formula; symmetry; case; measured; theory; remark; result
Sn3Ge7; I-4m2, tetragonal; V_Sn (q = 0) center (next to 4 Sn), 30-atom cell, Ge-rich; -; r2SCAN; -; E_form 0.5 eV
WFePt2; I4/mmm, tetragonal; (100) surface, 5.7 Å film; -; HSE06; -; net magnetization 0.8 μ_B/atom
Ti4RuFe3; P4/mmm, tetragonal; (110) surface, 10.4 Å film; -; HSE06; -; density of states within about 0.2 eV of the Fermi energy 0.438 states/eV per atom
chalcopyrite CuAlTe2; -; -; band gap = 2.06 eV; PBE0; -; "theoretical largest eigenvalue gap in the neighborhood of the Fermi level 2.785 eV; theoretical HOMO-LUMO gap 2.785 eV"
Ti2Ta2Ru3Cu; R3m, rhombohedral; (11-20) surface, 8.7 Å film; -; r²SCAN+D3(BJ)-ATM; -; density of states within about 0.2 eV of the Fermi energy 0.664 states/eV per atom
Zr4Ti3SnO16; Pmm2, orthorhombic; -; -; r2SCAN; -; V/N 12 A^3/atom
Ge5Si; C2/m, monoclinic; (110) surface, 7.6 Å film, hydrogen-capped; -; HSEsol; -; electron affinity χ 2.8 eV
Y4ZnAl; P4/mmm, tetragonal; (110) surface, 9.9 Å film; -; PBEsol; -; theoretical energy band gap 0.0 eV
Y6BS5; C2/m, monoclinic; -; -; SG4; doubtful: it includes the strain energy of another functional's geometry; ΔE_f -1.8 eV per atom
InGaN2; Pm, monoclinic; Cd_Ga center (site 2 of 3), 1 in 6; -; HSE06; doubtful: it includes the strain energy of another functional's geometry; substitution energy E_sub 4.1 eV
cubic SnTe; -; (11-20) surface, 4.4 Å film; -; PBEsol; -; ionization potential 4.4 eV
Cd3HgSn2Si2P8; C2, monoclinic; -; -; PBEsol; -; V/N 23 A^3/atom